Relaxed structures from a DFT study of the etch step (*P)2(*PH)InCl → the surface without it + InCl(g) (InCl leaving; once the site has reacted with 1 HCl) on bare InP(110)

They can include metastable forms and reference structures, such as a clean host or a free molecule. Learned potentials proposed many of the starting structures, and made any amorphous part.

A slab (ClHIn30P30), relaxed in r2SCAN+rVV10 with the first 24 atoms held:
62
Lattice="12.4857 0 0 0 11.7716 0 0 0 22.5" pbc="T T F"
P 2.082 1.655 6
P 6.243 1.657 6.001
P 10.404 1.655 6
P 2.081 7.543 6.002
P 6.243 7.545 6.001
P 10.405 7.543 6.002
In 0 0.414 6.651
In 4.163 0.413 6.651
In 8.323 0.413 6.651
In 0 6.3 6.651
In 4.162 6.301 6.651
In 8.323 6.301 6.651
In 2.083 2.927 8.23
In 6.243 2.928 8.231
In 10.403 2.927 8.23
In 2.08 8.813 8.234
In 6.243 8.815 8.232
In 10.406 8.813 8.234
P 0 4.403 8.308
P 4.162 4.407 8.311
P 8.323 4.407 8.311
P 0 10.293 8.313
P 4.161 10.292 8.313
P 8.325 10.292 8.313
In 0.004 0.008 10.406
In 4.174 0.019 10.395
P 2.085 1.51 10.386
P 6.257 1.504 10.379
P 10.399 1.489 10.378
In 4.183 5.902 10.381
In 8.313 5.888 10.398
In 12.466 5.896 10.377
P 2.078 7.372 10.37
P 6.249 7.408 10.406
P 10.394 7.4 10.4
In 8.321 11.761 10.409
P 0 4.353 12.412
P 4.176 4.377 12.437
In 2.123 8.92 12.406
In 10.38 2.893 12.533
P 8.3 4.378 12.461
In 10.407 8.836 12.544
P 0.001 10.316 12.516
P 8.319 10.301 12.514
P 4.18 10.366 12.479
In 6.226 2.842 12.582
In 2.108 2.868 12.581
In 6.215 8.847 12.559
In 4.397 6.192 14.126
In 12.264 6.163 14.091
In 8.317 6.264 14.111
In 8.281 0.434 14.194
In 0.02 0.464 14.188
P 2.081 7.236 14.406
In 4.118 0.181 14.516
P 6.198 1.645 14.814
P 2.085 1.7 14.808
P 10.388 1.671 14.78
P 6.304 7.583 14.83
P 10.366 7.558 14.806
H 2.105 8.127 15.504
Cl 3.895 10.223 16.2

A slab (ClHIn30P30), relaxed in r2SCAN+rVV10 with the first 24 atoms held:
62
Lattice="12.4857 0 0 0 11.7716 0 0 0 25" pbc="T T F"
P 2.082 1.655 6
P 6.243 1.657 6.001
P 10.404 1.655 6
P 2.081 7.543 6.002
P 6.243 7.545 6.001
P 10.405 7.543 6.002
In 0 0.414 6.651
In 4.163 0.413 6.651
In 8.323 0.413 6.651
In 0 6.3 6.651
In 4.162 6.301 6.651
In 8.323 6.301 6.651
In 2.083 2.927 8.23
In 6.243 2.928 8.231
In 10.403 2.927 8.23
In 2.08 8.813 8.234
In 6.243 8.815 8.232
In 10.406 8.813 8.234
P 0 4.403 8.308
P 4.162 4.407 8.311
P 8.323 4.407 8.311
P 0 10.293 8.313
P 4.161 10.292 8.313
P 8.325 10.292 8.313
In 0.008 0 10.403
In 8.334 0.006 10.388
P 2.08 1.506 10.384
P 6.239 1.483 10.361
P 10.41 1.499 10.389
In 0.006 5.877 10.394
In 4.159 5.908 10.391
In 8.323 5.91 10.386
P 2.071 7.395 10.39
P 6.241 7.408 10.406
P 10.418 7.388 10.383
In 4.143 11.77 10.408
In 6.223 2.994 12.414
P 8.327 10.251 12.443
In 10.417 2.926 12.532
P 0.021 4.379 12.463
P 4.14 4.431 12.486
P 8.335 4.402 12.461
In 10.432 8.797 12.538
P 0.009 10.306 12.499
P 4.147 10.321 12.482
In 2.106 2.878 12.563
In 2.096 8.811 12.551
In 6.197 8.815 12.587
In 8.505 0.317 14.115
In 0.005 6.282 14.111
In 8.319 6.308 14.109
In 0.028 0.426 14.177
In 4.151 6.334 14.161
P 6.211 1.361 14.404
In 3.938 0.046 14.538
P 2.066 1.705 14.819
P 10.43 1.691 14.808
P 2.056 7.549 14.788
P 6.256 7.54 14.807
P 10.41 7.526 14.763
H 6.347 2.226 15.517
Cl 4.214 10.414 16.435

A slab (HIn29P30), relaxed in r2SCAN+rVV10 with the first 24 atoms held:
60
Lattice="12.4857 0 0 0 11.7716 0 0 0 25" pbc="T T F"
P 2.082 1.655 6
P 6.243 1.657 6.001
P 10.404 1.655 6
P 2.081 7.543 6.002
P 6.243 7.545 6.001
P 10.405 7.543 6.002
In 0 0.414 6.651
In 4.163 0.413 6.651
In 8.323 0.413 6.651
In 0 6.3 6.651
In 4.162 6.301 6.651
In 8.323 6.301 6.651
In 2.083 2.927 8.23
In 6.243 2.928 8.231
In 10.403 2.927 8.23
In 2.08 8.813 8.234
In 6.243 8.815 8.232
In 10.406 8.813 8.234
P 0 4.403 8.308
P 4.162 4.407 8.311
P 8.323 4.407 8.311
P 0 10.293 8.313
P 4.161 10.292 8.313
P 8.325 10.292 8.313
P 2.034 1.466 10.278
In 4.118 0.02 10.375
In 8.303 0.007 10.395
P 6.222 1.492 10.383
P 10.381 1.517 10.395
In 0.071 5.831 10.426
In 4.241 5.878 10.419
In 8.294 5.925 10.41
P 10.437 7.326 10.363
P 2.139 7.353 10.365
In 12.428 11.764 10.371
P 6.218 7.535 10.514
P 12.391 10.16 12.342
In 2.351 2.666 12.486
In 10.577 2.944 12.545
P 0.245 4.284 12.501
P 4.286 4.334 12.505
P 8.427 4.383 12.467
In 10.305 8.733 12.501
In 2.041 8.802 12.472
P 8.309 10.339 12.508
In 6.384 2.838 12.568
P 3.799 10.682 12.649
In 6.067 9.094 12.754
In 0.391 0.221 13.968
P 2.951 0.524 14.039
In 8.767 0.451 14.146
In 0.017 6.25 14.076
In 4.131 6.297 14.086
In 8.283 6.322 14.072
P 6.542 1.45 14.706
P 10.901 1.605 14.747
P 10.408 7.484 14.736
P 2.063 7.55 14.725
P 6.194 7.547 14.791
H 7.124 2.553 15.402
